Computed values

According to HSE06, MgMoO$_6$Te (space group #149) (lattice fixed to that of MgMnTeO$_6$) has a min. optical phonon freq. at Γ (imag. as negative) of -32.89 cm^-1. According to r²SCAN, AgCuInSc (space group #216) has a V/N of 17.7 Å³ per atom. At the PET-OMat-S (machine-learned potential) level, In3PSb2 (space group Pmm2) shows a V/N of 32.9 Å³ per atom. At the LDA level, GeMg$_2$O$_6$Ti (space group #146) shows an electron band mass of 1.37 mₑ.